First-principles data

Task: estimate the HISS + transition-state theory with r²SCAN prefactors result for interstitial H in amorphous In-Si oxide (In:Si = 5:1) (mean over samples) (remark: a learned potential made the glass; the activation energy is too high, to judge by measurements on In-Ga-Zn oxides).
Answer: log D (base 10, D in cm²/s) at 100 °C with E_F pinned at the CBM and trapping in the -1 charge state -20.3, log D (base 10, D in cm²/s) at 200 °C with E_F pinned at the CBM and trapping in the -1 charge state -16.3, log D (base 10, D in cm²/s) at 300 °C with E_F pinned at the CBM and trapping in the -1 charge state -13.7 and log D (base 10, D in cm²/s) at 400 °C with E_F pinned at the CBM and trapping in the -1 charge state -11.8

Task: estimate the rev-vdW-DF2 result for *CH3OH → *CH3O + *H on PF3*-precovered Rh(111), 3.0 PF3* nm⁻² (1.01 nm² surface supercell).
Answer: length of the breaking O-H bond in the transition state 1.52 Å, rigid-slab imaginary frequency at the first-order saddle point, given as a positive number 871 cm^-1, total net Bader charge of the adsorbed species in the TS geometry -0.24 e and ZPE(TS) − ZPE(reactant state) -0.25 eV

Task: estimate the DD-r²SCAN result for the complex formed by an O interstitial and the H interstitial in monoclinic hafnium(IV) oxide (μ_tot(q = +1) = 0 μB, μ_tot(q = 0) = 1 μB, q = 0 in a metastable atomic configuration) (remark: a lower electronic state was found; one charge is never the lowest (negative U); such values missed their lab check).
Answer: Franck-Condon photoionization energy for electron release from charge 0 6.58 eV

Q: What does DFT-PBEsol give for Mn substitution for Si at the (101) TB of C54 TiSi2 (one solute per 0.80 nm² of boundary, lattice parameters ordered a < b < c) (remark: not checked against measurements)?
A: The Rice-Wang embrittlement energy per solute atom, signed negative for embrittlers and positive for cohesion enhancers, solute not redistributed after cleavage is -0.43 eV.

Task: estimate the DFT (r2SCAN) result for an extra Mo in BPSG doped at 3 B and 2 P per 14 Si (q = +1, average of the lowest-energy sites of the cells) (remark: the glass is a bond-switching model).
Answer: q_Bader(Mo) 1.52 e and M_tot 3 μ_B

Q: What does hybrid DFT (HSE06) give for Rh substituting for Y in trigonal yttrium oxide fluoride?
A: The luminescence band width at room temperature for capture of a hole by the defect with charge -2 is 0.71 eV.

Task: estimate the r²SCAN+rVV10 result for the etch step *NH + HF(g) → F (on 1 W) + *NH-H (HF splitting its H-F bond; once the site has reacted with 1 HF) on bare tetragonal W2N(001), of the β-Mo2N type (surface unit cell of 1.46 nm²) (remark: the surface is metastable, as it has a lower form).
Answer: equilibrium length of the newly formed N-H bond in the optimized product structure 1.02 Å

Q: What does DD-r²SCAN give for the Ta interstitial in wurtzite gallium mononitride (μ_tot(q = +2) = 1 μB, μ_tot(q = +1) = 0 μB, q = +2 in a metastable atomic configuration) (remark: the same atoms are lower as another defect; such values missed their lab check)?
A: The emission bandwidth at 0 K for electron capture by a center of charge +2 is 0.32 eV and the luminescence band width at 0 K for capture of a hole by the defect with charge +1 is 0.29 eV.

Q: What does transition-state theory on HSE06-D3(BJ)//r²SCAN+rVV10 give for the reaction Sb(CH3)3(g) → Sb(CH3)2* + CH3* (dissociative adsorption; Sb(CH3)2 goes to the P atom and CH3 to the In atom) at two bonded surface atoms (bare In and bare P) on clean cation-polar (A) InP(111)-2×2 surface (surface cell area 1.80 nm²) (remark: r2SCAN+rVV10 missed its lab check on barriers; a higher saddle may lie on the way; a spin crossing wasn't calculated; its electronic state is in doubt; the path was followed in a higher electronic state)?
A: The log10(rate/s⁻¹) per free site from the gas at 1 Torr, 400 °C is -6.3, the log10(rate/s⁻¹) per free site from the gas at 1 Torr, 550 °C is -5.0, the log10(rate/s⁻¹) per free site from the gas at 1 Torr, 700 °C is -4.1, the lg(k/s⁻¹), adsorbed state → TS, at 400 °C is -1.4, the lg(k/s⁻¹), adsorbed state → TS, at 550 °C is 1.1 and the lg(k/s⁻¹), adsorbed state → TS, at 700 °C is 2.7.

Task: estimate the HSE06 (relaxed in HSE06) result for O interstitial in amorphous In-Zn-O (In:Zn = 1:2) (at a site where it rests at charge 0 as a peroxide ion, with O bonded to Zn at 1.97 Å, Zn at 2.08 Å, and O bonded to In at 2.13 Å, In at 2.23 Å, Zn at 2.42 Å) (remark: a learned potential made the glass; not checked against measurements, and a related check on crystals missed; one site in one model; includes a lasting rearrangement of the glass).
Answer: trap depth E_c − E_t (1-/2-) 1.00 eV, trap level E_t − E_v (0/2-) 1.51 eV and trap level E_t − E_v (1-/2-) 1.13 eV

Q: What does r²SCAN on HSE06 geometries give for the complex formed by a N antisite on the B site and Al substituting for B in h-boron nitride [P63/mmc] (at the measured lattice, charge -1, spin 1/2, about C1 symmetry, nucleus: N with 3 B at 1.43 to 1.48 Å, 1.48 Å from the atom with the most spin, the lower in isotropic coupling's size of 2 such) (remark: this charge is never the stable one; a lower, rearranged state exists; in a test radical the isotropic part was over 25% off the all-electron value)?
A: The isotropic ¹⁴N hfcc is 12.2 MHz and the ¹⁴N anisotropic hyperfine constant b (A∥ = a + 2b) is 2.20 MHz.

Task: estimate the PBEsol ΔSCF on r²SCAN+rVV10 geometries result for a surface N atom (bonded to 3 Si; 2.0 Å below the adsorbate-free surface's top heavy atom; one of 3 alike) beside intact adsorbed HNMe2 on β-Si3N4 (10-10) surface without adsorbates (adsorption density 0.76 nm⁻²) (remark: its lab check passed, but had no case like this; a bond of the surface opens).
Answer: E_B(N 1s) (adsorbate-free surface E_vac = 0, calibrated to one experimental line) 403.37 eV and N 1s binding energy shift relative to the substrate peak -0.29 eV